Computed values

CoHO<sub>2</sub> (Pbcn, orthorhombic) | DFT-HSE06 | theoretical least direct gap 3.82 eV
Fe<sub>2</sub>GeO<sub>5</sub> (I4<sub>1</sub>/amd, tetragonal) | DFT-HSE06 | theoretical least direct gap 2.67 eV | theoretical band gap with spin-orbit coupling 2.61 eV
IrSe<sub>6</sub>SiSr<sub>2</sub> (P2<sub>1</sub>, monoclinic) | DFT-r2SCAN | theoretical least direct gap 0.57 eV
YNiTiS5 (P-1) | r2SCAN+rVV10 | theoretical least direct gap 0.21 eV
Cs<sub>3</sub>Sb<sub>2</sub>Sm (Ibam, orthorhombic) | DFT-HSE06 (remark: 4f levels left out) | theoretical least direct gap 1.43 eV | theoretical band gap with spin-orbit coupling 1.39 eV
Co<sub>3</sub>MnO<sub>14</sub>Y<sub>4</sub> (R-3m, rhombohedral) | r2SCANh | theoretical least direct gap 2.08 eV | density 5.72 g/cm³ | energy above competing phases 46 meV/atom
BaFe<sub>2</sub>Hg<sub>3</sub>O<sub>12</sub>Os<sub>2</sub> (Pn-3, cubic) | DFT-HSE06 | theoretical least direct gap 1.86 eV
O<sub>4</sub>SSi (C2, monoclinic) | r2SCAN+rVV10 | theoretical least direct gap 3.07 eV
AlN<sub>3</sub>OTh<sub>2</sub> (I4mm, tetragonal) | DFT-HSE06 | theoretical least direct gap 1.44 eV
As<sub>4</sub>CuFe<sub>3</sub>Mg (P-43m, cubic) | DFT-r2SCAN | theoretical least direct gap 0.56 eV
BaO<sub>5</sub>RuSn (Pmma, orthorhombic) | DFT-r2SCAN | theoretical least direct gap 0.30 eV
FeGeSi (Cmce, orthorhombic) | DFT-HSE06 | theoretical least direct gap 1.33 eV | theoretical band gap with spin-orbit coupling 1.33 eV
FeMnO<sub>3</sub> (Cc, monoclinic) | r2SCANh | theoretical least direct gap 2.07 eV | density 5.26 g/cm³ | energy above competing phases 25 meV/atom [experimental value: FeMnO3 (bixbyite, Ia-3): density = 5.032 g/cm³ (X-ray)]
O<sub>5</sub>TiZn<sub>3</sub> (Pmn2<sub>1</sub>, orthorhombic) | DFT-r2SCAN | theoretical least direct gap 1.85 eV
MgMo<sub>2</sub>O<sub>4</sub> (P2/m, monoclinic) | r2SCAN+U | theoretical least direct gap 2.17 eV
Bi<sub>2</sub>CoO<sub>6</sub>Sn (R-3m, rhombohedral) | r2SCAN+U+rVV10 | theoretical least direct gap 1.95 eV
F<sub>2</sub>OPt (Cc, monoclinic) | r2SCAN+rVV10 | theoretical least direct gap 0.34 eV
Fr<sub>2</sub>HSb (Pnma, orthorhombic) | DFT-HSE06 | theoretical least direct gap 1.41 eV
GeS2 (Ibam), no spin | r2SCAN+rVV10 | theoretical least direct gap 2.27 eV
Mn<sub>3</sub>Na<sub>2</sub>O<sub>6</sub>Si (P31m, trigonal) | DFT-HSE06 | theoretical least direct gap 2.97 eV | density 3.56 g/cm³ | energy above competing phases 24 meV/atom
GaSbSi<sub>2</sub> (Pmm2, orthorhombic) | r2SCAN+rVV10 | theoretical least direct gap 0.66 eV
Bi<sub>2</sub>O<sub>3</sub> (P31c, trigonal) | DFT-PBEsol | theoretical least direct gap 1.53 eV [experimental value: Bi2O3 (β, tetragonal, P-421c): band gap = 2.58 eV]
CoLa<sub>2</sub>S<sub>5</sub>Ti (Pnma, orthorhombic) | r2SCAN+rVV10 | theoretical least direct gap 0.37 eV
Ba<sub>3</sub>Mn<sub>3</sub>O<sub>7</sub> (C2/c, monoclinic) | DFT-r2SCAN | theoretical least direct gap 0.80 eV